DFT results

Compound & Case & Method & Remark & Result \\
\hline
β-Si₃N₄(0001) surface with 6.0 NH₂ and 6.0 NH groups per nm² & surface N atom (bonded to 2 H and Si, and to Hf of the adsorbate; 0.1 Å above the adsorbate-free surface's top heavy atom) beside the adsorbed product of the step N-Hf(NH2)(NMe2)2* + NH3 → N-Hf(NH2)2(NMe2)* + HNMe2 (earlier: Hf(NMe2)4 binds at N-H and loses NMe2 as HNMe2, then NH3 replaces the grafted group's NMe2 with NH2, releasing HNMe2), adsorbed at a surface density of 0.67 × 10¹⁴ per cm² & r2SCAN+rVV10 & the product may have lower forms & shortest bond length N-H 1.01 Å; longest bond length N-H 1.02 Å; bond length N-Si 1.76 Å; bond length N-Hf (to the adsorbate) 2.52 Å \\
AlN(0001) with 0.75 ML NH₂ and 0.25 ML NH₃ together capping every top Al atom & surface N atom (bonded to 3 H and Al; accepting an H bond from N, donating an H bond to F, donating 2 H bonds to N; level with the adsorbate-free surface's top heavy atom) beside reacted HF (split into F (on Al) and H (on N)), adsorbed at a surface density of 1.00 × 10¹⁴ per cm² & r2SCAN+rVV10 & the slab has an unscreened polarization field; other products may be lower & shortest bond length N-H 1.02 Å; longest bond length N-H 1.05 Å; bond length N-Al 1.95 Å; shortest hydrogen-bond length from H to its acceptor (donated to N) 1.86 Å; hydrogen-bond length from H to its acceptor (donated to F) 2.17 Å; hydrogen-bond length from H to its acceptor (accepted from N) 2.38 Å \\
(101) surface of α-cristobalite SiO₂ with a single-silanol density of 4.9 nm⁻² & N atom (in Cl4H2NSi2; bonded to 2 H and Si; accepting an H bond from O, donating an H bond to O) of the adsorbed product of the step O-Si(SiCl3)Cl2* + NH3 → O-Si(SiCl3)Cl(NH2)* + HCl (earlier: Si2Cl6 binds at O-H and loses Cl as HCl; SiCl3 = trichlorosilyl), adsorbed at a surface density of 0.61 × 10¹⁴ per cm² & r2SCAN+rVV10 & the product may have lower forms & shortest bond length N-H 1.01 Å; longest bond length N-H 1.02 Å; bond length N-Si 1.72 Å; hydrogen-bond length from H to its acceptor (accepted from O) 1.86 Å; hydrogen-bond length from H to its acceptor (donated to O) 2.20 Å; height above the adsorbate-free surface's top heavy atom 1.4 Å \\